Formula & Case & Method & Ionisation energy [eV] \\
\hline
SrAl$_{2}$Te$_{4}$ (strontium aluminum telluride) & (100)-oriented film, ~12 Å thick, indexed on the ordered crystal's axes, outermost Te replaced by S & HSEsol & 5.80 \\